Calculated properties

dissociation of adsorbed HF into adsorbed F and H on Si-terminated Mo$_{3}$Si(110) precovered with 17.7 F per nm², surface cell area 1.35 nm² by rev-vdW-DF2 (remark: the barrier may be too high, as the path starts above the reactants' lowest state; the surface itself rearranges; the layer rearranges into a higher form than its reference, and a lower one may exist) => F-H separation at the saddle point for the dissociating bond 1.08 angstrom, ν$_{imag}$ of the transition state (magnitude, slab frozen) 462 cm-1, net QTAIM charge on the adsorbate in the transition state -0.31 e, E$_{ZPE}$(TS) − E$_{ZPE}$(IS) -0.09 eV
water attack on cluster-modeled GeO$_{2}$ (Ge(OH)$_{3}$-OGe(OH)$_{3}$) with Ge-O bond rupture in aqueous solution, 1 further explicit water, in pure water, associative path by ωB97M-V/SMD//B3LYP-D4 (remark: this method missed its lab check) => electronic complexation energy (reactant complex minus separated reactants) -49.4 kJ mol⁻¹, electronic energy of the Ge–O bond-forming first transition state with respect to the separated reactants -27.8 kJ mol⁻¹, electronic energy change on forming the intermediate adduct from the isolated reactants -30.4 kJ mol⁻¹, electronic energy at the second saddle point (breaking Ge···O bond, 2 transfers of H) with the separated reactants taken as zero 21.8 kJ mol⁻¹, product complex (PC) electronic energy relative to infinitely separated reactants -35.0 kJ mol⁻¹
GaMe3 adsorbed on AlN(0001), with three F for every four top Al atoms, coverage 1.00 per nm², reacted: split into GaC2H6 (on Al and F) and CH3 (on Al), 1 Ga-C bond opened by r2SCAN+rVV10 (remark: not checked against measurements; the slab has an unscreened polarization field; other products may be lower) => energy change on reactive adsorption of the gas-phase molecule (negative if exothermic) -2.99 eV
low-density amorphous structure of InGaZnO$_{4}$ at 5.53 grams per cubic centimetre, O atom (neighbours Zn at 1.92 Å (which has 4 O), Zn at 1.96 Å (4 O), Zn at 2.01 Å (4 O), Ga at 2.08 Å (5 O)), pristine structure from quench run 6, 1 eV line broadening, absolute energy scale set by the measured peak of ZnO by r2SCAN with half a core hole (remark: such values missed their lab check; a learned potential made the glass) => O K-edge absorption onset at a cross section of 0.25 Mb 532.22 eV, O K-edge absorption centroid position in the 528–548 eV window 539.21 eV, O K-edge NEXAFS peak position (1st of 3) 535.0 eV, E$_{peak}$ (O K-edge XAS, 2nd of 3 peaks) 538.9 eV, energy of the 3rd of 3 absorption maxima at the oxygen K edge 542.9 eV
amorphous In-Ga-Zn oxide (In:Ga:Zn = 3:2:1), O atom (neighbours In at 2.09 Å (which has 6 O), In at 2.12 Å (6 O), In at 2.32 Å (6 O), In at 2.33 Å (5 O)), defect-free, quenched sample 8, 1 eV broadening, energy scale calibrated to ZnO's measured peak by LAK with a full core hole on r2SCAN geometries (remark: not checked against measurements; a learned potential made the glass) => absolute height of the 1st of 3 peaks in the oxygen K-edge absorption spectrum 1.04 Mb, cross section at the 2nd of 3 maxima in the O K-edge NEXAFS 0.73 Mb, O K-edge NEXAFS cross section at the 3rd of 3 maxima 0.33 Mb
amorphous mixed oxide of indium, gallium and zinc in the atomic proportions 1:1:2, Ga atom (bonded to 4 O; 3.98 Å from the defect) at interstitial H (charge +1; as a hydroxyl; nearest metals In at 2.7 Å, In at 2.8 Å, Zn at 2.9 Å, Zn at 2.9 Å and Ga at 3.1 Å) by HSE06 on r2SCAN geometries (remark: such values missed their lab check; a learned potential made the glass) => ⁷¹Ga quadrupolar coupling constant C_Q -13.0 MHz
Lu-doped tetragonal (P42/nmc) Hf$_{0.5}$Zr$_{0.5}$O$_{2}$ with Lu on 6.25% of cation sites and compensating vacancies on 1.56% of O sites, 0% biaxial strain relative to the polar phase's (001) plane, lowest-energy orientation for this phase, one Hf$_{15}$Zr$_{15}$Lu$_{2}$O$_{63}$ SQS cell by HSE06 on r2SCAN+rVV10 geometries (remark: not checked against measurements; the tetragonal cell is distorted, and is tetragonal only on average) => highest occupied state relative to that of the polar Pca2_1 film (anion alignment) -0.10 eV, conduction-band offset relative to the polar Pca21 film (anion-aligned) 0.73 eV
amorphous In-Ga oxide (In:Ga = 1:5), O atom (bonded to 1 In and 2 Ga; 3.22 Å from the defect) at an O vacancy (charge 0; the missing O was bonded to 3 Ga; nearest metals Ga at 1.5 Å, Ga at 1.7 Å, Ga at 1.9 Å, Ga at 3.6 Å and Ga at 3.6 Å) by HSE06 on r2SCAN geometries (remark: such values missed their lab check; a learned potential made the glass) => nuclear quadrupole coupling constant C_Q of ¹⁷O 5.49 MHz
octafluorocyclobutane adsorbed on Si(111), with one Cl on each top Si atom, coverage 0.87 per nm², intact by rev-vdW-DF2//r2SCAN+rVV10 (remark: not checked against measurements) => adsorbate binding energy E$_{b}$ (more negative = stronger binding) -0.21 eV
gaseous GeCl(OH), name: chloro(hydroxo)germanium by binary-encounter-Bethe (BEB) theory on G0W0 levels//ωB97X-D3(BJ) (remark: this method missed its lab check) => maximum total electron ionization cross section σ$_{max}$ 8.78 Å²
protonolysis reaction MoCl$_{5}$(g) + HBr(g) → MoBrCl$_{4}$(g) + HCl(g) by transition-state theory with Eckart tunneling on ωB97M-V//ωB97X-D3(BJ) (remark: this method missed its lab check on rates) => log10 of the high-pressure-limit rate constant (cm³ molecule⁻¹ s⁻¹) at 100 °C -17.2, log10 of the high-pressure-limit rate constant (cm³ molecule⁻¹ s⁻¹) at 200 °C -16.4, log10 of the high-pressure-limit rate constant (cm³ molecule⁻¹ s⁻¹) at 300 °C -15.9, log10 of the high-pressure-limit rate constant (cm³ molecule⁻¹ s⁻¹) at 400 °C -15.5
Ir(CH$_{2}$CHCH$_{2}$)(CO)$_{3}$(ads) → Ir(CH$_{2}$CCH$_{2}$)(CO)$_{3}$(ads) + H(ads) on Ir(111) at a NH precoverage of 5.6 nm⁻², surface cell area 1.61 nm² by harmonic transition-state theory on rev-vdW-DF2 (remark: this method missed its lab check on clean surfaces' barriers; the layer has a lower arrangement that the search missed; the layer rearranges into a higher form than its reference, and a lower one may exist; the search may have missed a lower arrangement of the layer; may be too fast, as any rise to the separated fragments isn't counted) => log10 of the reactive sticking coefficient at 300 °C, neglecting site blocking by the layer 0.0
hydroxylated m-HfO$_{2}$($\bar{1}$11) (2.3 terminal OH and 2.3 μ-OH per nm²), band of the Hf-O stretch of O bonded to three Hf and Si (mixed with the skeletal bend at Si bonded to two Cl, two O and Si; one mode per cell) at the reacting site after the step O-H* + Si2Cl6 → O-Si(SiCl3)Cl2* + HCl (SiCl3 = trichlorosilyl), cell area 1.3 nm² by GGA-PBEsol (remark: not checked against measurements; the product may have lower forms; less sure, as it couples to atoms that were held) => out-of-plane IR intensity per cell 1.2 km/mol
zinc-blende indium phosphide in F$\bar{4}$3m, H–N complex ($\mathrm{H_{i}}$–$\mathrm{N_{P}}$), charge 0, C3v symmetry, local vibrational mode: the 3rd highest of 4, 2-fold degenerate by r²SCAN => fraction of the mode's kinetic energy localized on the defect's N atom 0.89, fraction of the mode's kinetic energy localized on the defect's H atom 0.04
an intermediate of the gas-phase ligand exchange IrCl(CO)3 + AlI3 → IrI(CO)3 + AlClI2, singlet, with both the old and the new bonds, off the path by ωB97X-D3(BJ) => entropy relative to the separated reactants at 298 K and 1 bar -179.5 J/(mol K), Hirshfeld partial charge summed over the first reactant's atoms 0.18 e
ZrO$_{2}$:(Mg,Ta) in the polar Pca2₁ phase, on 6.25% and 12.5% of cation sites respectively, stress-free, one SQS (Zr$_{26}$Ta$_{4}$Mg$_{2}$O$_{64}$), homogeneous switching, polar layers become spacers and spacers become polar by HSE06 on r2SCAN+rVV10 geometries (remark: not checked against measurements; the band's highest image may be no saddle; may be too low, as this method's own top may lie elsewhere; another path to the same state is lower) => ferroelectric switching energy barrier 15.0 meV per formula unit